amorphous In-Ga-Zn-O (In:Ga:Zn = 10:1:1), O atom (bonded to 3 In and 1 Zn; 3.24 Å from the defect) at interstitial H (charge -1; as H on metal; nearest metals In at 1.9 Å, In at 2.2 Å, Ga at 2.9 Å, Zn at 2.9 Å and In at 3.1 Å); HSE06 on r2SCAN geometries (remark: such values missed their lab check; a learned potential made the glass; usually not the lowest form at this charge); ¹⁷O quadrupolar coupling constant C_Q: -1.87 MHz
the aqueous cleavage of the Si-N bond of Si(NHSiH3)F2-NHSiH3 (a cluster model of silicon nitride) by HF2⁻ with NH4⁺, 3 further explicit waters, etchant at 1 mol/L, its parts already together, associative path; ωB97M-V/SMD//B3LYP-D4 (remark: this method missed its lab check; ωB97M-V's Si-N barriers are far below those from measured etch rates); Δ‡G at 25 °C (greatest increase from the reactants or any preceding local minimum): 34.9 kJ mol⁻¹; log10 of the pseudo-first-order Eyring rate constant per bond in s⁻¹ at 25 °C and 1 mol/L preassociated etchant: 6.7